Simulation summary

transition-state theory on rev-vdW-DF2//r²SCAN+rVV10 predicts that the reaction O-H* + Hf(MeCp)2Me(OMe) → O-Hf(MeCp)2Me* + MeOH (Hf(MeCp)2Me(OMe) = methoxo(methyl)bis(methylcyclopentadienyl)hafnium) at a full inhibitor layer of trimethoxy(propyl)silane (bound by Si(nPr)(OMe)3 + H* → SiC5H13O2* + CH4O; 2.8 per nm²), less one molecule per cell, on amorphous SiO₂ surface bearing 4.1 OH groups per nm² (cell footprint 1.45 nm², gas pressure set to 10 Pa) (remark: not checked against measurements; a spectator ligand has slipped on or left its metal; one patch of a glass that a learned potential made; the slab has a lower form; with estimated vibrations) has a log10 of the back-reaction rate constant in s⁻¹ at 250 °C of 11.5.
DFT (r2SCAN) predicts that an O atom (bonded to 1 In, 1 Ga and 2 Zn; 2.76 Å from the defect) at an O vacancy (charge 0; the missing O was bonded to 2 In and 2 Ga; nearest metals In at 1.6 Å, Ga at 2.0 Å, Ga at 2.4 Å, In at 2.6 Å and Zn at 2.9 Å) in InGaZnO₄ (amorphous) (remark: not checked against measurements; a learned potential made the glass; with the core hole its sign may differ) has an initial-state O 1s core-level binding energy shift relative to the O average in the defect-free film of 0.04 eV and an initial-state O 1s core-level shift (CLS) from the same atom's binding energy in the pristine structure of 0.22 eV.
PBEsol ΔSCF on r²SCAN+rVV10 geometries predicts that a Hf atom (in C3H8HfN; bonded to N, and to 3 O of the surface) of the adsorbed product of the step O-H* + (O)2Hf(NEtMe)2* → (O)3Hf(NEtMe)* + HNEtMe (earlier: Hf(NEtMe)4 binds at O-H and loses NEtMe as HNEtMe, then the grafted group loses NEtMe as HNEtMe to another O-H) on surface-hydroxylated (0001) α-Al₂O₃ (areal density of bridging OH = 15.3 nm⁻²) (adsorbed at an areal density of 0.73/nm²) (remark: its lab check passed, but had no case like this; its calibration, in a metal, may not carry over; the product may have lower forms; less sure for a transition metal in a compound) has a Hf 4f7/2 core-electron binding energy (CEBE) from the adsorbate-free substrate's vacuum level on a scale anchored to one measured line of 19.32 eV.
r²SCAN+rVV10 gives an m-HfO₂ (001) slab in vacuum (P21/c, 5 cation layers) (nothing adsorbed on either face) (remark: not checked against measurements) a tensile surface stress along the 5.09 Å in-plane lattice vector (compression negative) of 3.06 N/m, a τ⊥ (surface stress normal to the 5.09 Å cell edge, tension positive) of 4.28 N/m and a magnitude of the surface shear stress along the 5.09 Å cell edge of 0.02 N/m.